Calculated properties

r2SCAN meta-GGA run on orthorhombic CaMgAuIn [Cmc21] finished: ε2^inter(3 eV) = 12, ε2^inter(5 eV) = 3.5
r²SCAN+rVV10 run on monoclinic GeP finished: me* at 21° from the ab-plane normal = 0.29 m_e, me*[010] = 0.38 m_e, electron effective mass along a direction 21° from [100] = 0.99 m_e